- GeNb₂O₆ (space group Cc): r²SCANh ΔE_f -2.54 eV per atom
- MgTiB4 (space group Pmmm): r2SCAN ΔE_f -0.59 eV per atom
- CsCo2As2 (space group I4/mmm): r2SCAN ΔE_f -0.38 eV per atom
- ZrSn₂O₆ (space group Pca2₁): r2SCAN ΔE_f -2.47 eV per atom